DFT results

Task: estimate the GGA-PBEsol result for PbAgBi (space group P63mc).
Answer: lowest optical phonon at the zone centre (negative if imaginary) 35.84 cm⁻¹

Q: What does PET-OMat-S (machine-learned potential) give for Al1 Ca1 Mg1 Zn2 (space group I-4m2, #119) (+1.5% (001) biaxial strain)?
A: The lowest optical phonon at the zone centre (negative if imaginary) is 100.5 cm⁻¹.

Task: estimate the HSEsol result for TaRhIrAl (space group Pmmm).
Answer: lowest optical phonon at the zone centre (negative if imaginary) 16.81 cm⁻¹

Q: What does GGA-PBEsol give for N4 Nb1 Ti2 Zr1 (space group Pmm2, #25)?
A: The lowest optical phonon at the zone centre (negative if imaginary) is 187.2 cm⁻¹, the electron-phonon coupling constant λ is 0.446 and the electrons' mean free path at 300 K is 5.305 nm.

Task: estimate the LDA result for AgAl3As2Te2 (space group P-4m2).
Answer: lowest optical phonon at the zone centre (negative if imaginary) 32.24 cm⁻¹

Task: estimate the HSE result for Mo1 Pd3 (space group I4/mmm, #139).
Answer: lowest optical phonon at the zone centre (negative if imaginary) 140.3 cm⁻¹

Q: What does LDA give for Cs1 H1 O1 (space group Cmc21, #36)?
A: The lowest optical phonon at the zone centre (negative if imaginary) is 76.68 cm⁻¹.

Task: estimate the PET-OMat-S (machine-learned potential) result for Ir1 Si3 Ti2 (space group P4/mmm, #123).
Answer: lowest optical phonon at the zone centre (negative if imaginary) 52.97 cm⁻¹

Q: What does MACE-MPA-0+D3(BJ) (machine-learned potential) give for Ag2InScO4 (space group P-3m1)?
A: The lowest optical phonon at the zone centre (negative if imaginary) is 25.99 cm⁻¹.

Task: estimate the r²SCAN result for Si (space group C2/m, #12) (under 1 GPa pressure).
Answer: lowest optical phonon at the zone centre (negative if imaginary) 95.74 cm⁻¹, mean lattice thermal conductivity at 300 K 64.16 W/(m K) and mean lattice thermal conductivity at 300 K with a single isotope of each element 66.72 W/(m K)
Measurements on Si (Fd-3m) at ambient pressure find a thermal conductivity of 150 W/(m K) (bulk).

Q: What does PET-MAD-S 1.6 (machine-learned potential) give for F5 Ga1 K1 Rb1 (space group Pmmm, #47)?
A: The lowest optical phonon at the zone centre (negative if imaginary) is 72.93 cm⁻¹.

Q: What does GGA-PBEsol give for B5AlAs2Sb4 (space group P3m1)?
A: The lowest optical phonon at the zone centre (negative if imaginary) is 26.72 cm⁻¹.